crystal; space group; case; method; remark; result
NbMnC; #30; B at the C position (B_C) (next to 2 Mn and 4 Nb), 1 in 8; HSE06; -; "total spin magnetic moment of the cell 20.49 Bohr magnetons; largest atomic spin magnetic moment 3.106 Bohr magnetons"
CdHgPI; #25; neutral vacant Hg site (Vac_Hg), 32-atom cell; LDA; -; "total spin magnetic moment of the cell 2 Bohr magnetons; largest atomic spin magnetic moment 0.769 Bohr magnetons"
ordered W0.5Mo0.5SSe; #156; Fe at the W position (Fe_W), 1 in 4; PBE+D3(BJ); -; "total spin magnetic moment of the cell 2 Bohr magnetons; largest atomic spin magnetic moment 1.797 Bohr magnetons"
ThTi2O6; #15; neutral H at an interstitial site (H_i), 36-atom cell; r²SCAN; -; "total spin magnetic moment of the cell 1 Bohr magnetons; largest atomic spin magnetic moment 0.287 Bohr magnetons"
Sc2O2S; P63/mmc; Hf substituting for Sc, 1 in 12; r²SCAN; doubtful; "total spin magnetic moment of the cell 0.000 Bohr magnetons; largest atomic spin magnetic moment 0.000 Bohr magnetons"
ordered Hf0.25Zr0.25Ti0.5S2; #156; neutral H at an interstitial site (H_i), 36-atom cell; GGA-PBE; doubtful; "total spin magnetic moment of the cell 0.000 Bohr magnetons; largest atomic spin magnetic moment 0.000 Bohr magnetons"
InAlSb2; P3m1; neutral In vacancy, 36-atom cell; GGA-PBE; doubtful; "total spin magnetic moment of the cell 0.224 Bohr magnetons; largest atomic spin magnetic moment 0.066 Bohr magnetons"
ordered In0.75Ga0.25Te0.25Se0.75; #156; Si at the In position (Si_In) (next to 1 In and 3 Se), 16.7% Si; PBE+rVV10L; doubtful; "total spin magnetic moment of the cell 0.184 Bohr magnetons; largest atomic spin magnetic moment 0.040 Bohr magnetons"
Cd3Zn3S4Se2; P3m1; Bi substituting for Cd (site 2 of 3), 1 in 9; LDA; doubtful: the moment doesn't fit the electron count, so bands are partly filled on this k-mesh; "total spin magnetic moment of the cell 0.777 Bohr magnetons; largest atomic spin magnetic moment 0.294 Bohr magnetons"
trigonal Mg3Sb2; -; Ag at the Mg position (Ag_Mg) (6-fold site), under -1.5% of biaxial strain in the (0001) plane, 1 in 27; HSE06; doubtful; total spin magnetic moment of the cell 1 Bohr magnetons
HfC; #186; N at the C position (N_C) (site 2 of 2), 1 in 16; optB88-vdW; doubtful; "total spin magnetic moment of the cell 0.121 Bohr magnetons; largest atomic spin magnetic moment 0.008 Bohr magnetons"
GaAlNP; #160; neutral vacant Al site (Vac_Al), 28-atom cell; GGA-PBE; doubtful; "total spin magnetic moment of the cell 0.483 Bohr magnetons; largest atomic spin magnetic moment 0.073 Bohr magnetons"
SrCaSi; #62; neutral vacant Sr site (Vac_Sr), 24-atom cell; GGA-PBE; doubtful: the moment doesn't fit the electron count, so bands are partly filled on this k-mesh; "total spin magnetic moment of the cell 1.568 Bohr magnetons; largest atomic spin magnetic moment 0.395 Bohr magnetons"
Ba2CuO2Cl; #166; neutral vacant Cl site (Vac_Cl), 24-atom cell; PBE+D3; -; "total spin magnetic moment of the cell 1 Bohr magnetons; largest atomic spin magnetic moment 0.013 Bohr magnetons"
SrFe4Sb12; Im-3; Ru substituting for Fe, 25% Ru; r²SCAN; -; "total spin magnetic moment of the cell 1.986 Bohr magnetons; largest atomic spin magnetic moment 1.098 Bohr magnetons"
La3Al3N2O6; Cm; neutral Al vacancy (4-fold site), 28-atom cell; r²SCAN; -; "total spin magnetic moment of the cell 3 Bohr magnetons; largest atomic spin magnetic moment 0.817 Bohr magnetons"
ordered W0.5Mo0.5Se2; #187; neutral H at an interstitial site (H_i), 24-atom cell; vdW-DF-cx; doubtful; "total spin magnetic moment of the cell 0.258 Bohr magnetons; largest atomic spin magnetic moment 0.054 Bohr magnetons"
Sr2TiO4; #71; neutral vacant Sr site (Vac_Sr), under -0.75% of biaxial strain in the (100) plane, 35-atom cell; r²SCAN; -; "total spin magnetic moment of the cell 2 Bohr magnetons; largest atomic spin magnetic moment 0.656 Bohr magnetons"
ordered ScGa0.5Al0.5O3; #146; Zr at the Sc position (Zr_Sc) (site 2 of 2), 1 in 8; GGA-PBE; -; "total spin magnetic moment of the cell 1 Bohr magnetons; largest atomic spin magnetic moment 0.259 Bohr magnetons"
ordered Hf0.25Zr0.75O2; #25; Nb at the Zr position (Nb_Zr) (site 2 of 2), 1 in 6; GGA-PBE; -; "total spin magnetic moment of the cell 1 Bohr magnetons; largest atomic spin magnetic moment 0.739 Bohr magnetons"
InMnO3; #194; neutral In-on-Mn antisite (In_Mn), 30-atom cell; HSE06; not the ground state; "total spin magnetic moment of the cell 20 Bohr magnetons; largest atomic spin magnetic moment 3.275 Bohr magnetons"
Ga3AlN4; P3m1; neutral Al interstitial, 32-atom cell; WC; doubtful; "total spin magnetic moment of the cell 0.059 Bohr magnetons; largest atomic spin magnetic moment 0.013 Bohr magnetons"
ordered In0.5GaAl0.5O3; #146; Hg at the In position (Hg_In), 1 in 4; GGA-PBE; -; "total spin magnetic moment of the cell 0.999 Bohr magnetons; largest atomic spin magnetic moment 0.133 Bohr magnetons"
PbFI; -; Bi at the Pb position (Bi_Pb) in a sheet, under +1.5% of biaxial strain in its plane, 1 in 8; r²SCAN; -; "total spin magnetic moment of the cell 1 Bohr magnetons; largest atomic spin magnetic moment 0.596 Bohr magnetons"